Simulation summary

MgO in Fm-3m, P on Mg's site, charge +1, no free-carrier scattering, 1e20 defects/cm³
functional: HSE06 (partly with r2SCAN force constants) + T-matrix and Boltzmann transport
remark: the same calculation in r2SCAN missed its lab check on dopants that give free carriers; the defect's scattering is probably a little low
⟨τph-def⁻¹⟩ at 2 THz: 0.92 ns⁻¹
⟨τph-def⁻¹⟩ at 3 THz: 4.8 ns⁻¹
⟨τph-def⁻¹⟩ at 4 THz: 15 ns⁻¹
⟨τph-def⁻¹⟩ at 6 THz: 140 ns⁻¹
⟨τph-def⁻¹⟩ at 8 THz: 150 ns⁻¹
⟨τph-def⁻¹⟩ at 12 THz: 190 ns⁻¹

loss of one Cl atom from adsorbed Al(C2H5)3Cl to the Al/Sc-terminated Al3Sc(111) surface, leaving Al(C2H5)3* and Cl*
functional: rev-vdW-DF2
remark: this method missed its lab check; the barrier may be too low, as DFT didn't follow the whole path
activation energy (Ea) relative to the adsorbed reactant state: 0.15 eV

amorphous InGaZnO4 of low density (5.24 g/cm³), O atom (bonded to 1 Ga and 2 Zn; 3.13 Å from the defect) at an O vacancy (charge 0; the missing O was bonded to 1 In, 1 Ga and 1 Zn; nearest metals In at 1.4 Å, Ga at 1.4 Å, Zn at 2.6 Å, Zn at 3.4 Å and Zn at 3.5 Å)
functional: DFT-r2SCAN
remark: such values missed their lab check; a learned potential made the glass
¹⁷O quadrupolar coupling constant C_Q: 4.75 MHz
asymmetry ηQ of the quadrupole coupling tensor: 0.52

the reaction H2* → 2 H* on Al-terminated RuAl(100) precovered with 14.9 F per nm², 1.07 nm² cell
functional: harmonic transition-state theory on r2SCAN+rVV10//rev-vdW-DF2
remark: the same calculation in rev-vdW-DF2 missed its lab check on clean surfaces' barriers; the surface itself rearranges
lg(k_fwd/s⁻¹) at 200 °C: -6.0
lg(k_fwd/s⁻¹) at 300 °C: -3.2
lg(k_fwd/s⁻¹) at 400 °C: -1.4
log10 of the reverse reaction rate per site in s⁻¹ at unit coverages and 300 °C: -8.2
common logarithm of the reaction probability per surface collision from the gas phase at 300 °C, layer blocking not included: -15.1